orthorhombic gadolinium orthoaluminate
functional: optB86b-vdW
bulk elastic modulus: 194 GPa
experiment: bulk modulus 203 GPa (perovskite, isotropic aggregate)

hexagonal magnesium diboride
functional: DFT-r2SCAN
bulk elastic modulus: 153 GPa
experiment: bulk modulus 151 GPa